r²SCAN run on V3BiBa2O11 (space group P21/c) finished: Pugh's ratio B/G = 2.27, speed of sound (longitudinal) = 4.24 km s⁻¹, transverse speed of sound = 2.23 km s⁻¹, Debye velocity = 2.50 km s⁻¹, T_Debye = 297 K, minimum lattice thermal conductivity = 0.77 W/m-K
HSE run on C24H34O2S2 (space group P-1) finished: computed band gap Eg = 3.79 eV